First-principles data

r2SCAN+SOC predicts that Ag4Au5Cu (P2/m) (remark: doubtful: it includes the strain energy of another functional's geometry) has a mixing enthalpy with respect to P2/m Ag9Cu and P2/m Au9Cu of -75.20 meV per atom.